{"formula": "SrSnO3 with the perovskite structure", "case": "(001) film at +3% biaxial strain, space group Pnma, pseudocubic axes a ≤ b, single domain at 0 K and fixed strain", "xc": "DFT-PBEsol", "remark": "not checked against measurements", "orientationally averaged static dielectric constant": 19.7, "total (electronic + ionic) out-of-plane dielectric constant": 17.0, "static dielectric constant along a": 21.1, "static dielectric constant along b": 21.1, "static dielectric constant along c": 17.0}
{"formula": "Sr3Ti2O7 (Ruddlesden-Popper)", "case": "(001) film at +3% biaxial strain, space group Cmc21, the ideal Ruddlesden-Popper cell's axes a ≤ b, single domain at 0 K and fixed strain", "xc": "DFT (LDA)", "remark": "the same calculation in r2SCAN+rVV10 missed its lab check; the cell is polar, so this may be a frozen ferroelectric's response", "orientationally averaged static dielectric constant": 47.2, "total (electronic + ionic) out-of-plane dielectric constant": 20.9, "static dielectric constant along a": 60.3, "static dielectric constant along b": 60.3, "static dielectric constant along c": 20.9}
{"formula": "Pca2₁ HfO2 with 6.25% La on cation sites, compensated by vacancies on 1.56% of O sites", "case": "(001) film at -2% biaxial strain, one quasi-random Hf30La2O63 cell", "xc": "DFT (LDA)", "remark": "not checked against measurements", "mean static dielectric constant at fixed strain": 21.1, "out-of-plane static dielectric constant at fixed strain": 22.7, "orientationally averaged ε∞": 5.16, "κ along the long axis a (static, fixed strain)": 18.6, "ε22(0), electronic plus ionic, at fixed strain": 22.0, "εcc(0) at fixed strain, c being the polar axis": 22.7}
{"formula": "tetragonal (P42/nmc) HfO2 with Al on 6.25% of the cation sites, compensating vacancies on 1.56% of the O sites and uncompensated vacancies on 1.56% of the O sites", "case": "stress-free, one quasi-random Hf30Al2O62 cell", "xc": "DFT-r2SCAN", "remark": "the same calculation in r2SCAN+rVV10 missed its lab check; the tetragonal cell is distorted, and is tetragonal only on average; the cell is held, and may deform if free", "mean static dielectric constant at fixed strain": 28.6, "lowest eigenvalue of the clamped static dielectric tensor": 20.5, "intermediate principal static dielectric constant (strain-clamped)": 30.8, "largest principal static dielectric constant at fixed strain": 34.5}
{"formula": "tetragonal P42/nmc Hf0.5Zr0.5O2 with Be substituting 9.38% of the cation sites and charge-compensating vacancies on 4.69% of the O sites", "case": "stress-free, one quasi-random Zr15Hf14Be3O61 cell", "xc": "r2SCAN+rVV10", "remark": "this method missed its lab check; the tetragonal cell is distorted, and is tetragonal only on average", "mean static dielectric constant at fixed strain": 30.7, "lowest eigenvalue of the clamped static dielectric tensor": 22.9, "intermediate principal static dielectric constant (strain-clamped)": 31.1, "largest principal static dielectric constant at fixed strain": 38.1}
{"formula": "Pca2₁ Hf0.5Zr0.5O2 with 3.12% Sr on cation sites, compensated by vacancies on 1.56% of O sites", "case": "stress-free, one quasi-random Zr16Hf15SrO63 cell", "xc": "DFT-PBEsol", "mean static dielectric constant at fixed strain": 24.5, "κ along the long axis a (static, fixed strain)": 21.5, "ε22(0), electronic plus ionic, at fixed strain": 26.2, "εcc(0) at fixed strain, c being the polar axis": 25.7}
{"formula": "SrHfO3 perovskite with 2 H_i and 1 V_Sr per 8 f.u.", "case": "lowest arrangement found, stress-free, space group Pm, pseudocubic axes a ≤ b ≤ c, single domain at 0 K and fixed strain", "xc": "r2SCAN+rVV10 with PBEsol's Born charges and ε∞", "remark": "this method missed its lab check", "orientationally averaged static dielectric constant": 25.8, "static dielectric constant along a": 26.8, "static dielectric constant along b": 25.2, "static dielectric constant along c": 25.4}
{"formula": "(110)-oriented SrTiO3/LaAlO3 perovskite superlattice", "case": "1 and 1 cation planes in turn, stress-free, space group Pmma, pseudocubic axes a ≤ b, single domain at 0 K and fixed strain", "xc": "DFT-PBEsol", "remark": "the same calculation in r2SCAN+rVV10 missed its lab check; its symmetry isn't settled; omits the quantum motion that keeps real SrTiO3 non-polar", "orientationally averaged static dielectric constant": 44.4, "ε⊥(ω = 0) normal to the layers": 55.9, "static dielectric constant along a": 40.6, "static dielectric constant along b": 40.6, "static dielectric constant along c": 51.9}
{"formula": "tetragonal (P42/nmc) Hf0.5Zr0.5O2 with Al on 6.25% of the cation sites and compensating vacancies on 1.56% of the O sites", "case": "clamped to the polar phase's (111) plane at -1% biaxial strain, in its own lowest orientation, one quasi-random Hf15Zr15Al2O63 cell", "xc": "DFT (LDA)", "remark": "the same calculation in r2SCAN+rVV10 missed its lab check; the tetragonal cell is distorted, and is tetragonal only on average", "mean static dielectric constant at fixed strain": 38.8, "static ε^S33 in the film frame, fourfold axis at ~55° to the film normal": 38.7, "lowest eigenvalue of the clamped static dielectric tensor": 21.1, "intermediate principal static dielectric constant (strain-clamped)": 46.5, "largest principal static dielectric constant at fixed strain": 48.7}
{"formula": "yttrium-doped TiO2 anatase with interstitial lithium (2 Y in place of Ti and 2 Li_int in 8 formula units)", "case": "lowest arrangement found, stress-free, space group P-1, the ideal anatase cell's axes a ≤ b, single domain at 0 K and fixed strain", "xc": "DFT (LDA)", "remark": "the same calculation in r2SCAN+rVV10 missed its lab check; the anatase cell is partly reconstructed", "orientationally averaged static dielectric constant": 37.5, "static dielectric constant along a": 54.0, "static dielectric constant along b": 30.0, "static dielectric constant along c": 28.6}
{"formula": "HfO2 (T phase, P42/nmc symmetry)", "case": "clamped to the polar phase's (011) plane at +2% biaxial strain, in its own lowest orientation", "xc": "DFT (LDA)", "remark": "the same calculation in r2SCAN+rVV10 missed its lab check; the tetragonal cell is distorted, and is tetragonal only on average", "mean static dielectric constant at fixed strain": 28.6, "ε⊥ at constant strain (4-fold axis in-plane)": 33.9, "lowest eigenvalue of the clamped static dielectric tensor": 18.2, "intermediate principal static dielectric constant (strain-clamped)": 33.7, "largest principal static dielectric constant at fixed strain": 33.9}
{"formula": "ZrO2 (T phase, P42/nmc symmetry)", "case": "clamped to the polar phase's (111) plane at -2% biaxial strain, in its own lowest orientation", "xc": "r2SCAN+rVV10", "remark": "this method missed its lab check", "mean static dielectric constant at fixed strain": 47.5, "static ε^S33 in the film frame, fourfold axis at ~55° to the film normal": 66.5, "lowest eigenvalue of the clamped static dielectric tensor": 17.9, "intermediate principal static dielectric constant (strain-clamped)": 39.2, "largest principal static dielectric constant at fixed strain": 85.3}
{"formula": "monoclinic (P21/c) Hf0.5Zr0.5O2 with Ti on 6.25% of the cation sites", "case": "clamped to the polar phase's (001) plane at +2% biaxial strain, in its own lowest orientation, one quasi-random Hf15Zr15Ti2O64 cell", "xc": "DFT-PBEsol", "remark": "not checked against measurements", "mean static dielectric constant at fixed strain": 20.5, "strain-clamped static permittivity along the film normal, with both the long axis and the twofold axis in the plane of the film": 23.9, "orientationally averaged ε∞": 5.24, "lowest eigenvalue of the clamped static dielectric tensor": 16.8, "intermediate principal static dielectric constant (strain-clamped)": 20.7, "largest principal static dielectric constant at fixed strain": 23.9}
{"formula": "P21/c monoclinic phase of Hf0.5Zr0.5O2 with Be dopants at 3.12% of cation sites and charge-neutralizing O vacancies at 1.56% of sites", "case": "clamped to the polar phase's (001) plane at +2% biaxial strain, in its own lowest orientation, one quasi-random Zr16Hf15BeO63 cell", "xc": "DFT (LDA)", "remark": "not checked against measurements", "mean static dielectric constant at fixed strain": 18.0, "strain-clamped static permittivity along the film normal, with both the long axis and the twofold axis in the plane of the film": 20.2, "orientationally averaged ε∞": 5.04, "lowest eigenvalue of the clamped static dielectric tensor": 15.2, "intermediate principal static dielectric constant (strain-clamped)": 18.5, "largest principal static dielectric constant at fixed strain": 20.2}
{"formula": "tetragonal (P42/nmc) ZrO2 with Sc on 12.5% of the cation sites and Ta on 12.5% of the cation sites", "case": "stress-free, one quasi-random Zr24Sc4Ta4O64 cell", "xc": "DFT-PBEsol", "remark": "the same calculation in r2SCAN+rVV10 missed its lab check", "mean static dielectric constant at fixed strain": 56.7, "lowest eigenvalue of the clamped static dielectric tensor": 21.9, "intermediate principal static dielectric constant (strain-clamped)": 58.9, "largest principal static dielectric constant at fixed strain": 89.3}
{"formula": "TiO2 (anatase, 8 f.u.) with 2 of the Ti sites occupied by Sr and 2 of the O sites vacant", "case": "lowest arrangement found, stress-free, space group P-1, the ideal anatase cell's axes a ≤ b, single domain at 0 K and fixed strain", "xc": "DFT-PBEsol", "remark": "the same calculation in r2SCAN+rVV10 missed its lab check; the anatase cell is probably only metastable; the anatase cell is partly reconstructed", "orientationally averaged static dielectric constant": 14.6, "static dielectric constant along a": 15.1, "static dielectric constant along b": 11.9, "static dielectric constant along c": 16.8}
{"formula": "Pca2₁ ZrO2 with 6.25% Ga on cation sites, compensated by vacancies on 1.56% of O sites", "case": "stress-free, one quasi-random Zr30Ga2O63 cell", "xc": "DFT-HSE06", "mean static dielectric constant at fixed strain": 27.6, "κ along the long axis a (static, fixed strain)": 20.8, "ε22(0), electronic plus ionic, at fixed strain": 27.9, "εcc(0) at fixed strain, c being the polar axis": 34.2}
{"formula": "rutile-type TiO2 with 1 Si substituted for Ti per 8 formula units", "case": "(101) film clamped to the lattice of IrO2, space group P-1, the ideal rutile cell's axes, single domain at 0 K and fixed strain", "xc": "DFT-PBEsol", "remark": "the same calculation in r2SCAN+rVV10 missed its lab check; undoped rutile TiO2 comes out much too soft", "orientationally averaged static dielectric constant": 113, "total (electronic + ionic) out-of-plane dielectric constant": 141, "static dielectric constant along a": 99.1, "static dielectric constant along b": 83.6, "static dielectric constant along c": 156}
{"formula": "Ce-substituted HfO2 (monoclinic, P21/c) with a Ce cation fraction of 12.5%", "case": "clamped to the polar phase's (001) plane at +2% biaxial strain, in its own lowest orientation, one quasi-random Hf28Ce4O64 cell", "xc": "DFT-PBEsol", "remark": "not checked against measurements", "mean static dielectric constant at fixed strain": 20.1, "strain-clamped static permittivity along the film normal, with both the long axis and the twofold axis in the plane of the film": 22.7, "orientationally averaged ε∞": 5.25, "lowest eigenvalue of the clamped static dielectric tensor": 17.4, "intermediate principal static dielectric constant (strain-clamped)": 20.2, "largest principal static dielectric constant at fixed strain": 22.8}
{"formula": "rock-salt MgO with 4 Be for Mg in 16 formula units", "case": "one quasi-random cell, (001) film at +1% biaxial strain, space group P1, pseudocubic axes a ≤ b, single domain at 0 K and fixed strain", "xc": "DFT-PBEsol", "remark": "the same calculation in r2SCAN+rVV10 missed its lab check; r2SCAN+rVV10 misses the rise in permittivity seen in real (Be,Mg)O films", "orientationally averaged static dielectric constant": 10.4, "total (electronic + ionic) out-of-plane dielectric constant": 9.82, "static dielectric constant along a": 10.5, "static dielectric constant along b": 10.9, "static dielectric constant along c": 9.86}
{"formula": "defective SrTiO3 in the perovskite structure with 1 Sr vacancy and 2 Ti-site Nb per 4 f.u.", "case": "lowest arrangement found, stress-free, space group C2, pseudocubic axes a ≤ b ≤ c, single domain at 0 K and fixed strain", "xc": "DFT (LDA)", "remark": "the same calculation in r2SCAN+rVV10 missed its lab check; a very soft mode makes the permittivity uncertain along one axis; the cell is polar, so this may be a frozen ferroelectric's response; omits the quantum motion that keeps real SrTiO3 non-polar", "orientationally averaged static dielectric constant": 287, "static dielectric constant along a": 520, "static dielectric constant along b": 228, "static dielectric constant along c": 116}
{"formula": "tetragonal P42/nmc ZrO2 with Al substituting 6.25% of the cation sites and charge-compensating vacancies on 1.56% of the O sites", "case": "clamped to the polar phase's (001) plane at -1% biaxial strain, in its own lowest orientation, one quasi-random Zr30Al2O63 cell", "xc": "DFT-PBEsol", "remark": "the same calculation in r2SCAN+rVV10 missed its lab check", "mean static dielectric constant at fixed strain": 40.1, "ε⊥ at constant strain (4-fold axis in-plane)": 51.4, "lowest eigenvalue of the clamped static dielectric tensor": 20.3, "intermediate principal static dielectric constant (strain-clamped)": 48.6, "largest principal static dielectric constant at fixed strain": 51.5}
{"formula": "Ti-doped t-ZrO2 (P42/nmc, 6.25% Ti on cation sites)", "case": "clamped to the polar phase's (111) plane at -1% biaxial strain, in its own lowest orientation, one quasi-random Zr30Ti2O64 cell", "xc": "DFT-r2SCAN", "remark": "the same calculation in r2SCAN+rVV10 missed its lab check; the tetragonal cell is distorted, and is tetragonal only on average", "mean static dielectric constant at fixed strain": 52.4, "static ε^S33 in the film frame, fourfold axis at ~55° to the film normal": 63.5, "lowest eigenvalue of the clamped static dielectric tensor": 18.8, "intermediate principal static dielectric constant (strain-clamped)": 53.2, "largest principal static dielectric constant at fixed strain": 85.1}
{"formula": "anatase TiO2 with 1 Ca for Ti and 1 O vacancy in 8 formula units", "case": "lowest arrangement found, stress-free, space group Cm, the ideal anatase cell's axes a ≤ b, single domain at 0 K and fixed strain", "xc": "DFT-PBEsol", "remark": "the same calculation in r2SCAN+rVV10 missed its lab check; the anatase cell is probably only metastable; the cell is polar, so this may be a frozen ferroelectric's response", "orientationally averaged static dielectric constant": 45.5, "static dielectric constant along a": 78.6, "static dielectric constant along b": 35.6, "static dielectric constant along c": 22.2}
{"formula": "tetragonal P42/nmc ZrO2 with Sc substituting 6.25% of the cation sites and charge-compensating vacancies on 1.56% of the O sites", "case": "clamped to the polar phase's (001) plane at 0% biaxial strain, in its own lowest orientation, one quasi-random Zr30Sc2O63 cell", "xc": "DFT (LDA)", "remark": "the same calculation in r2SCAN+rVV10 missed its lab check", "mean static dielectric constant at fixed strain": 43.0, "ε⊥ at constant strain (4-fold axis in-plane)": 53.4, "lowest eigenvalue of the clamped static dielectric tensor": 20.6, "intermediate principal static dielectric constant (strain-clamped)": 51.9, "largest principal static dielectric constant at fixed strain": 56.4}
{"formula": "perovskite SrTiO3 with 1 Zr for Ti in 4 formula units", "case": "(110) film at -2% biaxial strain, space group P1, pseudocubic axes a ≤ b, single domain at 0 K and fixed strain", "xc": "DFT (LDA)", "remark": "the same calculation in r2SCAN+rVV10 missed its lab check; for one orientation of the dopants; the cell is polar, so this may be a frozen ferroelectric's response; omits the quantum motion that keeps real SrTiO3 non-polar", "orientationally averaged static dielectric constant": 148, "total (electronic + ionic) out-of-plane dielectric constant": 92.3, "static dielectric constant along a": 113, "static dielectric constant along b": 133, "static dielectric constant along c": 199}
{"formula": "ZrO2:Si in the polar orthorhombic phase at 12.5% cation substitution, the dopants filling adjacent (100) cation planes in turn", "case": "stress-free, Zr28Si4O64 cell", "xc": "DFT (LDA)", "mean static dielectric constant at fixed strain": 28.3, "κ along the long axis a (static, fixed strain)": 20.4, "ε22(0), electronic plus ionic, at fixed strain": 27.7, "εcc(0) at fixed strain, c being the polar axis": 36.7}
{"formula": "Pca2₁ Hf0.5Zr0.5O2 with 3.12% Sr on cation sites, compensated by vacancies on 1.56% of O sites", "case": "(001) film at 0% biaxial strain, one quasi-random Zr16Hf15SrO63 cell", "xc": "r2SCAN+rVV10", "remark": "not checked against measurements", "mean static dielectric constant at fixed strain": 23.1, "out-of-plane static dielectric constant at fixed strain": 24.8, "orientationally averaged ε∞": 4.84, "κ along the long axis a (static, fixed strain)": 20.3, "ε22(0), electronic plus ionic, at fixed strain": 24.3, "εcc(0) at fixed strain, c being the polar axis": 24.8}
{"formula": "Te-substituted HfO2 (monoclinic, P21/c) with a Te cation fraction of 3.12%", "case": "stress-free, one quasi-random Hf31TeO64 cell", "xc": "DFT-r2SCAN", "mean static dielectric constant at fixed strain": 18.3, "lowest eigenvalue of the clamped static dielectric tensor": 15.3, "intermediate principal static dielectric constant (strain-clamped)": 19.1, "largest principal static dielectric constant at fixed strain": 20.3}
{"formula": "tetragonal (P42/nmc) HfO2 with Al on 6.25% of the cation sites and Ta on 6.25% of the cation sites", "case": "stress-free, one quasi-random Hf28Al2Ta2O64 cell", "xc": "DFT (LDA)", "remark": "the same calculation in r2SCAN+rVV10 missed its lab check; the tetragonal cell is distorted, and is tetragonal only on average", "mean static dielectric constant at fixed strain": 28.7, "lowest eigenvalue of the clamped static dielectric tensor": 17.4, "intermediate principal static dielectric constant (strain-clamped)": 29.7, "largest principal static dielectric constant at fixed strain": 38.9}
{"formula": "Al-doped rutile TiO2 with 2 Al replacing Ti and 1 O vacancy per 16 formula units", "case": "lowest arrangement found, (110) film at 0% biaxial strain, space group Cm, the ideal rutile cell's axes a ≤ b, single domain at 0 K and fixed strain", "xc": "DFT-PBEsol", "remark": "the same calculation in r2SCAN+rVV10 missed its lab check; functionals disagree on whether it's polar; for one orientation of the dopants; the cell is polar, so this may be a frozen ferroelectric's response; undoped rutile TiO2 comes out much too soft", "orientationally averaged static dielectric constant": 172, "total (electronic + ionic) out-of-plane dielectric constant": 160, "static dielectric constant along a": 115, "static dielectric constant along b": 115, "static dielectric constant along c": 287}
{"formula": "tetragonal (P42/nmc) ZrO2 with Ti on 12.5% of the cation sites", "case": "clamped to the polar phase's (001) plane at 0% biaxial strain, in its own lowest orientation, one quasi-random Zr28Ti4O64 cell", "xc": "DFT-PBEsol", "remark": "the same calculation in r2SCAN+rVV10 missed its lab check; the tetragonal cell is distorted, and is tetragonal only on average; linear only in small fields", "mean static dielectric constant at fixed strain": 42.9, "ε⊥ at constant strain (4-fold axis in-plane)": 55.3, "lowest eigenvalue of the clamped static dielectric tensor": 20.4, "intermediate principal static dielectric constant (strain-clamped)": 50.9, "largest principal static dielectric constant at fixed strain": 57.5}